Calculated properties

Crystal	Case	Functional	Remark	d(Al_mol···O_inh), shortest [Å]	Precursor Al height above the top non-hydrogen atom of the undisturbed layer [Å]	net Bader charge on the adsorbed molecule [e]
amorphous SiO₂ film surface with an areal OH density of 4.1/nm²	trimethylaluminium adsorbed on a full inhibitor layer of acetic acid (bound by AcOH + OH* → C2H3O2* + H2O; 3.4 per nm²), less one molecule per cell,, 1.45 nm² surface unit cell	r²SCAN+rVV10	one patch of a glass that a learned potential made; the slab has a lower form	1.98	0.1	0.03